Calculated properties

PET-OMat-S (machine-learned potential) predicts that the (010) surface of Mg2Si in Pnma (4.2 Å film) has a surface energy of 0.70 J/m2.
BEEF-vdW predicts that a neutral S vacancy (site 1 of 2) in BaCu2S2 in Pnma (40-atom cell, from the pure elements) (remark: doubtful: it includes the strain energy of another functional's geometry) has a formation energy of 2.90 eV.
optB88-vdW gives Bi substituting for Pb (site 2 of 2) in Pb4CdTe5 in C2/m (1 in 12) (remark: doubtful: it includes the strain energy of another functional's geometry) a substitution energy of 0.82 eV.
r2SCAN meta-GGA predicts that a neutral Se vacancy (site 2 of 3) in La8P3Se5 in R-3m (32-atom cell) has a mean outward shift of the defect site's first shell of neighbours of -0.017 Å and a largest shift of a host atom of 0.047 Å.